Calculated properties

Formula; Symmetry; Theory; Result; experimental value
Ca₂Rh₃Ir₂B₄; Fmmm, no. 69; r2SCAN meta-GGA; "elastic constant (C44) 88.6 GPa; elastic constant (C55) 87.2 GPa; elastic constant (C66) 77.9 GPa"; -
tetragonal BaC₂; -; r2SCAN meta-GGA; "energy above hull 51 meV/atom; cohesive energy 5.84 eV/atom; density 3.86 g/cm³"; density = 3.9 g/cm³ (X-ray density)